Calculated properties

formula	space group	system	lab value	theory	result
hexagonal Co-Ni-Sn compound CoNiSn	No. 194	-	-	r2SCAN+rVV10	density 9.63 g/cm³; cohesive energy Ec 4.35 eV/atom; density of states at the Fermi level 0.64 per eV per atom
orthorhombic potassium manganese oxide KMnO2	No. 26	-	-	r2SCAN+U+rVV10	energy above the lowest-energy combination of other phases 8 meV per atom
TlBiSe2	R-3m	-	-	HSEsol	magnetization M 0.00 μB/atom
hexagonal niobium chromium silicide NbCrSi	No. 189	no spin	-	r2SCAN	E_f -0.45 eV/atom
ZrCl2	R-3	-	ZrCl2 (phase not stated): formation enthalpy -502 kJ/mol (298.15 K)	r2SCAN+D4	E_f -1.95 eV/atom
LiGaS2	I-42d	-	-	r2SCAN	E_f -1.19 eV/atom
Mn2RuPt	I4/mmm	-	-	r2SCAN	largest atomic magnetic moment 3.57 μ_B; saturation magnetization 0.00 T; absolute spin polarisation at the Fermi level 0.0 %; ferromagnetic stabilization energy relative to the lowest competing magnetic order -68.2 meV per magnetic atom
tetragonal Rb-Au-Sn compound Rb2AuSn	No. 121	-	-	r2SCAN	magnetization M 0.00 μB/atom
CsAlI4	P21/m	-	-	r2SCAN+rVV10	density 4.13 g/cm³; energy above the lowest-energy combination of other phases 15 meV per atom; cohesive energy Ec 2.89 eV/atom
Mn4AsCl5	Imma	-	-	r2SCAN+U+rVV10	E_f -1.15 eV/atom
monoclinic iron fluoride Fe5F12	No. 12	-	-	PBE	computed direct gap Eg^dir 0.14 eV
AgBiF7	Imma	-	-	r2SCAN+rVV10	maximum altermagnetic splitting ΔE_max 0.12 eV; mean altermagnetic spin-splitting energy ⟨ΔE⟩ 0.010 eV; energy by which the lowest altermagnetic ordering is favored over its best non-AM competitor 0.1 meV per magnetic atom